We ran r2SCAN meta-GGA on Zn on Si's site next to interstitial F in diamond cubic Si in Fd-3m (charge -1, C1 symmetry, local vibrational mode: the only one, mainly a stretch of Si-F) and found that its harmonic vibrational frequency is 808 cm⁻¹, its harmonic frequency calculated in the 64-atom host supercell with one k-point is 785 cm⁻¹ and its harmonic vibrational frequency with silicon-30 substituted for silicon-28 at a site 1.63 Å from the defect's fluorine atom is 799 cm⁻¹.
When the band of the O-H stretch of hydrogen-bonded OH bonded to Si (one mode per cell) at the reacting site after the step O-H* + Hf(NEtMe)4 → O-Hf(NEtMe)3* + HNEtMe on hydroxylated (101) face of α-cristobalite SiO2 with 4.9 OH nm⁻² present as single silanols (1.6 nm² supercell) is calculated with rev-vdW-DF2 (remark: such values missed their lab check in r2SCAN+rVV10; the product may have lower forms), the harmonic frequency is 2272 cm⁻¹.